DFT results

* interface between Ir and 4H-SiC(0001): r2SCAN with HSE06 band edges (remark: this method failed its lab check) electron barrier 2.18 eV, hole barrier 0.96 eV [measured: Ir on SiC (4H): Schottky barrier for electrons = 1.46 eV (298 K, as-deposited contact, zero-bias apparent barrier, I-V)]
* interface between IrO2 and CdZnTe2(001): r2SCAN with HSE06 band edges (remark: this method failed a lab check: a barrier's change between two contacts on one III–V crystal; this method failed a lab check: a barrier's change between two nitrides or other such compounds on Si or Ge) electron barrier 1.18 eV, hole barrier 0.30 eV
* Os(0001) on YVO4(110): r2SCAN+rVV10 with HSE06 band edges electron barrier 0.64 eV
* interface between ZrGe2 and AlN(000-1): r2SCAN with HSE06 band edges (remark: this method failed its lab check) electron barrier 2.29 eV, hole barrier 3.32 eV
* BAsO4(100) [I-4] contacted by FePt(100) [P4/mmm]: r2SCAN+rVV10 with HSE06 band edges (remark: this method failed a lab check: a barrier's change between two metals on one substrate) electron barrier 2.12 eV, hole barrier 4.62 eV
* interface between Ag3Sn and 6H-SiC(0001): r2SCAN with HSE06 band edges (remark: this method failed its lab check) electron barrier 1.14 eV, hole barrier 1.77 eV
* interface between VPt3 and AlAs(001): r2SCAN with HSE06 band edges (remark: this method failed its lab check) electron barrier 0.92 eV, hole barrier 1.07 eV
* interface between Ni4B3 and Ge(111): r2SCAN with HSE06 band edges (remark: this method failed its lab check) electron barrier 0.58 eV, hole barrier 0.07 eV